Calculated properties

| Compound | Symmetry | Case | Theory | Result |
|---|---|---|---|---|
| ordered W₀.₆Mo₀.₄S₂ | - | neutral antisite tungsten on the molybdenum sublattice (W_Mo) (site 1 of 2) in a sheet, periodic cell with 30 atoms | DFT (r2SCAN) | CBM depth below vacuum 4.17 eV |
| cubic Zr₄O | Pm3̄m | neutral oxygen vacancy (V_O), 40-atom host supercell, O-rich regime | DFT (PBEsol) | defect formation energy 6.30 eV |
| tetragonal HfZrTi₂N₄ | P4mm | - | DFT (PBEsol) | atomic volume 10.6 Å³ per atom |
| tetragonal Co₂ZnSi | P4/mmm | - | hybrid DFT (HSE06) | calculated VBM–CBM gap 0.00 eV |
| orthorhombic Sc₅ZrRh₆ | Cmmm | (010) surface, 13.5 Å thick | hybrid DFT (HSE06) | workfunction 3.94 eV |
| tetragonal BaZnIn₆ | P4/mmm | - | HISS | DOS within ~0.4 eV of EF 0.255 states/eV per atom |
| BiSb₃Se₄Te₂ | - | isolated sheet | LAK | ionization potential (IP) 5.76 eV |
| SrGe₂As₂ | - | neutral arsenic vacancy (V_As) in a sheet, periodic cell with 35 atoms | DFT (r2SCAN) | net spin magnetisation per cell 1 μ_B; highest spin magnetic moment among all atomic sites 0.097 μ_B |